Calculated properties

Mn$_2$WVTa$_4$ [P4/mmm] (1 + 1 superlattice) was studied in mBEEF (remark: doubtful: it includes the strain energy of another functional's geometry), where its formation energy from the elements equals -0.07 eV per atom. MgCaSrBa [P4mm] (1 + 1 superlattice) was studied in PBEsol+D3, where its formation energy from the elements equals -0.01 eV per atom. Within HSE06, Ga$_2$AuPdZr$_2$ [P$\bar{6}$m2] (1 + 1 superlattice) is found to have a transverse sound velocity v$_t$ of the polycrystalline aggregate of 2.454 km/s and an elastic Debye temperature θ$_D$ of 313.9 K. A 2D sheet of Te$_2$Se (two layers, parallel, Te over Te) was studied in PET-OMat-S+D3(BJ) (machine-learned potential) (remark: doubtful: a label or description may not fit the structure that was computed), where its bilayer E$_{bind}$ per unit area equals 0.425 J/m^2. Mo2Cu3Ni3 [P-6m2] was studied in PBEsol, where its atomic volume equals 12.0 Å3/atom. Zn$_2$YLaAs$_2$O$_2$ [P2$_1$/m] (2 + 2 superlattice) was studied in DD-r²SCANH, where its calculated band gap E$_g$ equals 1.66 eV. Within r2SCAN, Co4Al3Si [P4/mmm] is found to have a net magnetization of 0.20 Bohr magnetons per atom. TaVSi4 [P4/mmm] (1 + 1 superlattice) was studied in LDA+SOC, where its DOS within ~0.4 eV of E$_F$ equals 0.364 states/eV per atom. Within MACE-MPA-0 (machine-learned potential), InAg$_2$ [Cmcm] is found to have an atomic volume of 19.6 Å3/atom. Within LDA, Cu$_2$SnIn [P$\bar{6}$m2] (3 + 3 superlattice) is found to have a DOS within ~0.4 eV of E$_F$ of 0.369 states/eV per atom. A 2D sheet of Sc$_2$Se$_3$ (two layers, parallel, Se over Se) was studied in r²SCAN+D3(BJ), where its electron affinity (EA) equals 4.92 eV. Hf2Al3 [Fdd2] was studied in AM05, where its DOS within ~0.4 eV of E$_F$ equals 0.522 states/eV per atom. Within r2SCAN, AuMgB$_4$ [P6/mmm] (2 + 2 superlattice) is found to have an atomic volume of 10.1 Å3/atom. Sn$_2$Fe$_2$NbTaLi$_2$ [Pmn2$_1$] (2 + 2 superlattice) was studied in r2SCAN, where its mean bond length at the Ta site for 8-fold coordination equals 2.646 Å. Within vdW-DF2, Rh2BiSbS2 [P21] (2 + 2 superlattice) is found to have an electron effective mass m* of 0.35 m_e. Within WC, BaAg2Ga [R-3m] (remark: doubtful: it includes the strain energy of another functional's geometry) is found to have a formation energy from the elements of -0.26 eV per atom. Within HSE06, SnCa$_6$GeO$_2$ [P4/mmm] (1 + 1 superlattice) is found to have a formation energy from the elements of -1.65 eV per atom. Within PBEsol, TiCoPdIn [P4/nmm] is found to have a net magnetization of 0.12 Bohr magnetons per atom. Within MACE-MPA-0 (machine-learned potential), PbSnTi$_6$ [P$\bar{3}$] (3 + 3 superlattice) is found to have an atomic volume of 18.2 Å3/atom. Within WC, MnLi$_2$Br$_2$Cl$_2$ [Pmm2] (2 + 2 superlattice) is found to have a hole conductivity effective mass (directional harmonic mean) of 2.074 m_e, a largest local spin magnetic moment μ$_{spin}$ of 4.308 Bohr magnetons, a magnetocrystalline anisotropy energy (positive for an easy axis) of -0.010 meV/atom, a K$_{MCA}$ (> 0 for an easy axis) of -0.075 MJ/m³ and an atomic orbital magnetic moment (most magnetic element) of 0.010 Bohr magnetons. NbVCr4 [Pmma] (2 + 2 superlattice) was studied in r2SCAN, where its reflectance R at λ = 589 nm equals 66.06 %, its 589 nm refractive index equals 4.960, its extinction coefficient κ (λ = 589 nm) equals 4.789, its 193 nm refractive index equals 0.939 and its extinction coefficient κ (λ = 193 nm) equals 2.674. Within LDA, SnSiO4 [Cmmm] is found to have a calculated band gap E$_g$ of 2.27 eV. Within PBEsol, AlIrFeHf [F$\bar{4}$3m] is found to have an atomic volume of 14.3 Å3/atom. Y6HfTiO2 [P4/mmm] (1 + 1 superlattice) was studied in r2SCAN (remark: doubtful: the cells may be in different spin or electronic states, so their differences needn't come from the stated change), where its DOS within ~0.4 eV of E$_F$ equals 1.127 states/eV per atom. Within PET-OMat-S (machine-learned potential), Sn$_2$GaY$_2$ [Immm] is found to have an incompressibility of 61 GPa. Within r2SCAN, Co$_2$Ru$_3$Os$_3$Sc$_4$ [R$\bar{3}$m] (2 + 2 superlattice) is found to have a density of 10.33 g/cc, a mean nearest-neighbor separation of 2.682 Å, a lattice constant a of 5.140 Å, a c-axis length of 49.39 Å, a mean bond length at the Ru site for 6-fold coordination of 2.555 Å and a mean bond length at the Os site for 6-fold coordination of 2.563 Å. CdSiP$_2$ [I$\bar{4}$2d] was studied in r2SCAN, where its hole conductivity effective mass (directional harmonic mean) equals 0.299 m_e. Experiment gives it a hole mass of 0.7 m_e (chalcopyrite). Within TM, WZrSe$_4$ [R3m] (1 + 1 superlattice) is found to have a DOS within ~0.4 eV of E$_F$ of 0.276 states/eV per atom. Ni$_6$MoNb [P$\bar{6}$m2] (1 + 1 superlattice) was studied in SevenNet-l3i5 (machine-learned potential), where its incompressibility equals 221 GPa. D022 Al$_3$Ta was studied in r2SCAN, where its lattice constant a equals 3.836 Å, its c-axis length equals 8.505 Å, its density equals 6.951 g/cc, its mean nearest-neighbor separation equals 2.712 Å and its mean bond length at the Ta site for 12-fold coordination equals 2.813 Å. In the lab, it shows a = 3.84, c = 8.56 Å (DO22) and a density of 7.02 g/cm³ (given as specific gravity). AgCuRh$_2$Zr$_8$ [Pmma] (2 + 2 superlattice) was studied in r2SCAN, where its formation energy from the elements equals -0.35 eV per atom. Ni$_2$TiSi$_2$ [I4/mmm] was studied in r²SCAN+rVV10, where its DOS within ~0.4 eV of E$_F$ equals 0.652 states/eV per atom.